DFT results

Calculations on the reaction CoCp(CO)2 → Co(C5H5)(CO)* + CO (CoCp(CO)2 = dicarbonyl(cyclopentadienyl)cobalt) at a full inhibitor layer of bis(dimethylamino)dimethylsilane (bound by SiMe2(NMe2)2 + H* → SiC4H12N* + C2H7N; 0.7 per nm²) on methylated amorphous SiO$_2$ as a model for SiOCH, with 2.8 Si–CH$_3$ nm⁻² and 1.4 OH nm⁻² (1.45 nm² surface unit cell, gas-phase pressure of 10 Pa) with transition-state theory on HSE06-D3(BJ)//r2SCAN+rVV10 (remark: not checked against measurements; its electronic state is in doubt; one patch of a glass that a learned potential made; the slab may have a lower form; with estimated vibrations) yield a log10 of net reaction events per site per second at 150 °C, disregarding competing reactions of -21.8, a log10 of net reaction events per site per second at 250 °C, disregarding competing reactions of -17.8 and a log10 of net reaction events per site per second at 350 °C, disregarding competing reactions of -15.0.